Computed values

| crystal | symmetry | theory | result |
|---|---|---|---|
| trigonal Cd6S3Se2Te | P3m1, trigonal | DFT (PBE) | density 5.048 g/cm^3; mean NN distance 2.620 Å; unit-cell parameter a 4.336 Å; unit cell dimension c 21.34 Å; mean bond length between the Cd site and its 4 nearest neighbours 2.663 Å |
| trigonal La3Sc2InN6 | P3m1, trigonal | PET-OMat-S+D3(BJ) (machine-learned potential) | lowest optical phonon frequency at Γ (imaginary shown as negative) -85.14 cm-1 |